Simulation summary

revPBE run on PbSiGe2 (R3m), neutral Pb vacancy, 28-atom cell, from the pure elements (remark: doubtful: it includes the strain energy of another functional's geometry) finished: defect formation enthalpy ΔH_f = -1.05 eV
DFT (r2SCAN) run on Pt7Ir (Cmmm), neutral vacant iridium site (Va_Ir), 32-atom cell, Pt-rich growth conditions (remark: doubtful: it includes the strain energy of another functional's geometry) finished: defect formation enthalpy ΔH_f = 0.47 eV
r²SCAN+D3(BJ) run on TiHf2Se6 (C2/m), neutral titanium-on-hafnium antisite (Ti_Hf), 27-atom supercell, referenced to the pure elements finished: defect formation enthalpy ΔH_f = 0.84 eV
vdW-DF-cx run on potassium chloropalladite (P4/mmm), neutral vacant potassium site (Va_K), biaxially strained by +0.75% in the (001) plane, supercell of 28 atoms, pure-element chemical potentials finished: defect formation enthalpy ΔH_f = 5.19 eV
revPBE run on Ti3CN2 (P-3m1), neutral vacant carbon site (Va_C), 24-atom supercell, referenced to the pure elements (remark: doubtful: it includes the strain energy of another functional's geometry) finished: defect formation enthalpy ΔH_f = 0.96 eV
DFT (r2SCAN) run on C14 MoBe2, neutral molybdenum-on-beryllium antisite (Mo_Be) (site 1 of 2), 36-atom cell, Be-rich growth conditions (remark: doubtful: it includes the strain energy of another functional's geometry) finished: defect formation enthalpy ΔH_f = 3.82 eV
DFT (r2SCAN) run on TiZrHf2O8 (I-42m), neutral vacant oxygen site (Va_O) (4-fold site), 24-atom supercell, referenced to the pure elements finished: defect formation enthalpy ΔH_f = 6.01 eV
DFT (r2SCAN) run on Nb3S4 (P63/m), neutral He interstitial, 28-atom cell, S-rich finished: defect formation enthalpy ΔH_f = 0.01 eV
DFT (r2SCAN) run on AlIn2PAs2 (Cm), neutral vacant indium site (Va_In), 30-atom supercell, referenced to the pure elements finished: defect formation enthalpy ΔH_f = 4.03 eV
DFT-PBE run on KAuF4 (I4/mcm), neutral F interstitial, 24-atom cell, from the pure elements finished: defect formation enthalpy ΔH_f = 0.36 eV
DFT-PBEsol run on L10 CuNi (P4/mmm), neutral nickel-on-copper antisite (Ni_Cu), 32-atom cell, Ni-rich growth conditions finished: defect formation enthalpy ΔH_f = 0.05 eV
DFT-PBE run on chalcopyrite ZnGeP2 (I-42d), neutral Zn vacancy, 32-atom cell, from the pure elements finished: defect formation enthalpy ΔH_f = 2.95 eV
PET-OMat-S (machine-learned potential) run on Si4Ge3Sn (Pm), neutral interstitial silicon (Si_i), 32-atom supercell, +0.75% in-plane biaxial strain, (100)-oriented in the ordered crystal's frame, pure-element reservoirs finished: defect formation enthalpy ΔH_f = 2.60 eV
PET-OMat-S (machine-learned potential) run on Al5P2As3 (R3m), neutral vacant aluminum site (Va_Al) (site 3 of 5), 70-atom supercell, referenced to the pure elements finished: defect formation enthalpy ΔH_f = 4.54 eV
MACE-MPA-0+D3(BJ) (machine-learned potential) run on MoWS2Se2 (Pm), neutral sulfur-on-selenium antisite (S_Se) (site 4 of 4), 24-atom supercell, referenced to the pure elements finished: defect formation enthalpy ΔH_f = -0.47 eV
MACE-MPA-0 (machine-learned potential) run on InAlAs2 (Ima2), neutral Al-on-In antisite (site 1 of 2), 32-atom cell, from the pure elements finished: defect formation enthalpy ΔH_f = -0.41 eV
DFT (LDA) run on Al2Ga3N2P3 (Cm), neutral gallium-on-aluminum antisite (Ga_Al) (next to 1 N), 30-atom supercell, referenced to the pure elements (remark: doubtful: it includes the strain energy of another functional's geometry) finished: defect formation enthalpy ΔH_f = 0.76 eV
PET-OMat-S (machine-learned potential) run on TaNbAl6 (C2/m), neutral Al vacancy (next to 8 Al, 1 Nb and 3 Ta), 24-atom cell, from the pure elements finished: defect formation enthalpy ΔH_f = 2.24 eV
SCAN run on YLaGeO5 (Pc), neutral hydrogen interstitial (H_i), 32-atom supercell, referenced to the pure elements (remark: doubtful: it includes the strain energy of another functional's geometry) finished: defect formation enthalpy ΔH_f = 1.95 eV
PBE+D3(BJ) run on PbGe3O8 (Immm), neutral vacant oxygen site (Va_O) (site 1 of 3), 24-atom supercell, referenced to the pure elements (remark: doubtful: it includes the strain energy of another functional's geometry) finished: defect formation enthalpy ΔH_f = 1.86 eV
vdW-DF-cx run on Ti2ZrPb3O9 (Pm), neutral vacant lead site (Va_Pb) (6-fold site), 30-atom supercell, referenced to the pure elements finished: defect formation enthalpy ΔH_f = 4.71 eV
r²SCAN+rVV10 run on yttrium nickel borocarbide (I4/mmm), neutral vacant carbon site (Va_C), 30-atom supercell, referenced to the pure elements (remark: doubtful: it includes the strain energy of another functional's geometry) finished: defect formation enthalpy ΔH_f = 0.82 eV
DFT-PBE run on stishovite (silicon(IV) oxide), neutral vacant silicon site (Va_Si), 24-atom cell, Si-rich growth conditions (remark: doubtful: it includes the strain energy of another functional's geometry) finished: defect formation enthalpy ΔH_f = 13.07 eV
SevenNet-l3i5 (machine-learned potential) run on Ga2AlSb3 (I-4m2), neutral Sb vacancy (next to 4 Ga), under -1% of biaxial strain in the (001) plane, 30-atom cell, from the pure elements finished: defect formation enthalpy ΔH_f = 1.84 eV
DFT-PBE run on AlCuPt2 (Pmmm), neutral vacant copper site (Va_Cu), biaxially strained by +1% in the (100) plane (tetragonal {110}), cell of 32 atoms, relative to the elemental phases finished: defect formation enthalpy ΔH_f = 1.19 eV
DFT (r2SCAN) run on HgCdSeTe (Pmm2), neutral vacant selenium site (Va_Se), 32-atom supercell, referenced to the pure elements finished: defect formation enthalpy ΔH_f = 2.16 eV
DFT-PBEsol run on Ag5Au (P-3m1), neutral interstitial silver (Ag_i), 24-atom cell, Au-rich growth conditions (remark: doubtful) finished: defect formation enthalpy ΔH_f = 4.53 eV
DFT-PBE run on Pb3Sn2S3Se2 (Cm), neutral Pb vacancy (site 2 of 3), 30-atom cell, from the pure elements (remark: doubtful: it includes the strain energy of another functional's geometry) finished: defect formation enthalpy ΔH_f = 1.27 eV
DFT-PBEsol run on lonsdaleite germanium, neutral oxygen interstitial (O_i), biaxially strained by +1.2% in the (0001) plane, supercell of 36 atoms, pure-element chemical potentials finished: defect formation enthalpy ΔH_f = -1.47 eV
MACE-MPA-0 (machine-learned potential) run on titanium(III) phosphide (P6_3/mmc), neutral vacant phosphorus site (Va_P) (site 2 of 2), 32-atom cell, P-rich growth conditions finished: defect formation enthalpy ΔH_f = 2.83 eV
PET-MAD-S 1.6 (machine-learned potential) run on Ge3C (P63mc), neutral Cu interstitial, 32-atom cell, Ge-rich finished: defect formation enthalpy ΔH_f = 1.95 eV
DFT-PBE run on calcite-type indium(III) borate, neutral vacant oxygen site (Va_O), 40-atom supercell, referenced to the pure elements finished: defect formation enthalpy ΔH_f = 5.29 eV